Within DFT (r2SCAN), orthorhombic intermetallic Sc₂MoRu₃ (space group Cmmm) is found to have a scandium 3d density of states at the Fermi energy per eV per scandium atom of 0.14, a molybdenum 4d density of states at the Fermi energy per eV per molybdenum atom of 0.78 and a ruthenium 4d density of states at the Fermi energy per eV per ruthenium atom of 0.27.
Within DFT (r2SCAN), trigonal cerium protactinium cobalt phosphide (CePaCo₂P₂) (space group P3̄m1) is found to have a cerium 5d density of states at the Fermi energy per eV per cerium atom of 0.23, a cerium 4f density of states at the Fermi energy per eV per cerium atom of 0.92, a protactinium 6d density of states at the Fermi energy per eV per protactinium atom of 0.31, a protactinium 5f density of states at the Fermi energy per eV per protactinium atom of 0.45, a cobalt 3d density of states at the Fermi energy per eV per cobalt atom of 0.23 and a phosphorus 3p density of states at the Fermi energy per eV per phosphorus atom of 0.069.
monoclinic francium palladium chloride (FrPd₂Cl₈) (space group P2/m) was studied in r2SCAN+rVV10, where its palladium 4d density of states at the Fermi energy per eV per palladium atom equals 0.18 and its chlorine 3p density of states at the Fermi energy per eV per chlorine atom equals 0.090.
tetragonal strontium silver antimonide (SrAg₂Sb₂) (space group P4/nmm) was studied in r2SCAN+rVV10, where its strontium 4d density of states at the Fermi energy per eV per strontium atom equals 0.15, its silver 4d density of states at the Fermi energy per eV per silver atom equals 0.069, its antimony 5s density of states at the Fermi energy per eV per antimony atom equals 0.032 and its antimony 5p density of states at the Fermi energy per eV per antimony atom equals 0.42.